DFT results

At the PET-OMAD-S (machine-learned potential) level, monoclinic Au3 Ir1 Pd2 (space group C2/m, #12) (-2.4% biaxial strain in the (100) plane) shows a strain energy of 13.55 meV atom⁻¹ and a mean in-plane stress (negative in compression) of -5.541 GPa.

According to MEAM (force field), tetragonal Co3 Mn1 (space group P4/mmm, #123) (+1% biaxial strain in the (001) plane) has a strain energy of 0.655 meV atom⁻¹ and a mean in-plane stress (negative in compression) of 0.992 GPa.

At the PET-OMat-S (machine-learned potential) level, Al4TiC4 (space group P-3m1) (+1% uniaxial strain along [1-100]) shows a strain energy of 0.996 meV atom⁻¹ and a uniaxial normal stress (compression negative) of 2.820 GPa.

According to PET-OMat-S (machine-learned potential), MgCdZn2Te4 (space group Cm) (+0.75% biaxial strain in the (001) plane) has a strain energy of 0.665 meV atom⁻¹ and a mean in-plane stress (negative in compression) of 0.425 GPa.

At the DFT-PBEsol level, HfZrGe2O8 (space group I-4) (-2% biaxial strain in the (001) plane) shows a strain energy of 12.76 meV atom⁻¹ and a mean in-plane stress (negative in compression) of -10.01 GPa.

According to Stillinger-Weber (force field), rhombohedral ordered Cd₀.₈Hg₀.₂Te (space group R3m, #160) (-0.8% biaxial strain in the (0001) plane) has a strain energy of 1.073 meV atom⁻¹ and a mean in-plane stress (negative in compression) of -0.645 GPa.

According to PET-OMAD-S (machine-learned potential), orthorhombic ordered Hf₀.₅Zr₀.₅VSiGe (space group Pmm2, #25) (-2.25% uniaxial strain along [001]) has a strain energy of 2.788 meV atom⁻¹ and a uniaxial normal stress (compression negative) of -2.607 GPa.

At the PET-MAD-S 1.6 (machine-learned potential) level, Nb3V2CN4 (space group Amm2) (+1.5% biaxial strain in the (010) plane) shows a strain energy of 9.351 meV atom⁻¹ and a mean in-plane stress (negative in compression) of 9.630 GPa.

According to DFT-PBE, cubic Cs1 F6 K1 Pt1 (space group F-43m, #216) (+3% uniaxial strain along [111], other dimensions held) has a strain energy of 0.149 meV atom⁻¹ and a uniaxial normal stress (compression negative) of 0.081 GPa.

At the rVV10 level, PtS2 (space group P-3m1) (+2% biaxial strain in the (0001) plane) shows a strain energy of 9.341 meV atom⁻¹ and a mean in-plane stress (negative in compression) of 3.921 GPa.

At the Tersoff (force field) level, rhombohedral C1 Si6 (space group R3m, #160) (-2.25% uniaxial strain along [11-20], other dimensions held) shows a strain energy of 5.576 meV atom⁻¹ and a uniaxial normal stress (compression negative) of -4.768 GPa.

At the PBE+D3(BJ) level, wurtzite cuprous chloride (space group P6₃mc, #186) (-1% uniaxial strain along [1-100]) shows a strain energy of 0.063 meV atom⁻¹ and a uniaxial normal stress (compression negative) of -0.137 GPa.